First-principles data

Calculations on neutral interstitial Ti (Tiᵢ) in Ti₅Ge₂Sb in I4/mcm, no. 140 (32 atoms per supercell, pure elements as reference) with HSE (remark: doubtful: it includes the strain energy of another functional's geometry) yield an E_form of 3.3 eV.

With GGA-PBEsol, we obtain for neutral W on the Mo site (W_Mo) in Mo₃W₂Ta₃ in R-3m, no. 166 (32 atoms per supercell, pure elements as reference) an E_form of 0.1 eV.

Calculations on the neutral C interstitial (Cᵢ) in InRu₃Zr₂ in P4/mmm, no. 123 (24 atoms per supercell, pure elements as reference) with rev-vdW-DF2 (remark: doubtful: it includes the strain energy of another functional's geometry) yield an E_form of 0.9 eV.

With r2SCAN+rVV10, we obtain for a neutral O vacancy (next to 2 Ir) in Lu2Ir2O7 in Fd-3m (44-atom cell, from the pure elements) an E_form of 3.7 eV.

With r²SCAN, we obtain for a neutral As-on-Al antisite (site 1 of 3) in Ga2Al3As4Sb in Imm2 (30-atom cell, from the pure elements) an E_form of 2.7 eV.

With GGA-PBEsol, we obtain for neutral Au on the Cu site (Au_Cu) in Cu₄AuLa in F-43m, no. 216 (24 atoms per supercell, pure elements as reference) an E_form of -0.5 eV.

Calculations on neutral Pt on the As site (Pt_As) in Pt₅YAs in P4/mmm, no. 123 (28 atoms per supercell, pure elements as reference) with HSE (remark: doubtful: it includes the strain energy of another functional's geometry) yield an E_form of 2.3 eV.

With PET-OMat-S (machine-learned potential), we obtain for a neutral Mg monovacancy (V_Mg) (next to 4 Mg and 12 Ni) in SnNi₈Mg₃ in Cm, no. 8 (36 atoms per supercell, pure elements as reference) an E_form of 2.2 eV.

Calculations on a neutral Nb vacancy (site 2 of 2) in Nb4AuZnC2 in P-6m2 (32-atom cell, from the pure elements) with r²SCAN yield an E_form of 3.7 eV.

Calculations on a neutral P monovacancy (V_P) (next to 6 Ru and 3 Zr) in RuZrP in P31m, no. 157 (27 atoms per supercell, pure elements as reference) with AM05 (remark: doubtful: it includes the strain energy of another functional's geometry) yield an E_form of 3.0 eV.

Calculations on neutral interstitial Ti (Tiᵢ) in Ti₂PbCaO₆ in Amm2, no. 38 (40 atoms per supercell, pure elements as reference) with GGA-PBEsol yield an E_form of 1.9 eV.

With PET-OMat-S (machine-learned potential), we obtain for neutral P on the S site (P_S) in Y₈As₃PS₃ in R-3m, no. 166 (30 atoms per supercell, pure elements as reference) an E_form of 0.7 eV.

With r2SCAN+D3(BJ), we obtain for a neutral S vacancy (site 4 of 7) in Hf3ZrS7Se in P3m1 (36-atom cell, from the pure elements) an E_form of 4.6 eV.

With r²SCAN, we obtain for neutral interstitial Y (Yᵢ) in Y₈Ge₃TeSe₄ in R-3m, no. 166 (32 atoms per supercell, pure elements as reference) an E_form of 4.6 eV.

With SevenNet-l3i5 (machine-learned potential), we obtain for a neutral Ni monovacancy (V_Ni) (next to 8 Mg and 6 Ni) in Ni₄ScMg₃ in P4/mmm, no. 123 (32 atoms per supercell, pure elements as reference) an E_form of 0.4 eV.

With HSE, we obtain for a neutral O vacancy (4-fold site) in Sr2InSbO6 in C2/m (30-atom cell, from the pure elements) (remark: doubtful: it includes the strain energy of another functional's geometry) an E_form of 3.9 eV.

Calculations on neutral Ta on the Al site (Ta_Al) in AlTaY in P4/nmm, no. 129 (24 atoms per supercell, pure elements as reference) with HSE (remark: doubtful: it includes the strain energy of another functional's geometry) yield an E_form of 2.5 eV.

With PET-MAD-S 1.6 (machine-learned potential), we obtain for a neutral B interstitial in Ti3VC2N2 in Cm (32-atom cell, from the pure elements) an E_form of 2.0 eV.

With r2SCAN+D3(BJ)-ATM, we obtain for a neutral Lu-on-Sr antisite (site 1 of 3) in Sr3Lu4O9 in R3 (32-atom cell, from the pure elements) an E_form of 1.1 eV.

With OFR2, we obtain for a neutral Al vacancy (site 5 of 6) in Ir3RhAl6 in P3m1 (30-atom cell, from the pure elements) an E_form of 3.1 eV.

Calculations on a neutral N vacancy (site 4 of 8) in ScInAl6N8 in P3m1 (48-atom cell, from the pure elements) with GGA-PBEsol yield an E_form of 5.6 eV.

Calculations on neutral Ni on the Pt site (Ni_Pt) (site 2 of 2) in Ni₁₂Pt₂FeMn in P4/mmm, no. 123 (32 atoms per supercell, pure elements as reference) with MACE-MPA-0 (machine-learned potential) yield an E_form of 0.2 eV.

Calculations on a neutral Be-on-Zn antisite (site 2 of 3) in Be2Zn3Se5 in R3m (40-atom cell, from the pure elements) with GGA-PBEsol yield an E_form of -0.3 eV.

With rev-vdW-DF2, we obtain for the neutral Li interstitial (Liᵢ) in Al₂InBN₄ in P-42m, no. 111 (64 atoms per supercell, pure elements as reference) (remark: doubtful: it includes the strain energy of another functional's geometry) an E_form of 1.5 eV.